Q: What does r2SCAN give for LaPt2In (R-3m)?
A: The Fermi-level density of states is 0.49 per eV per atom.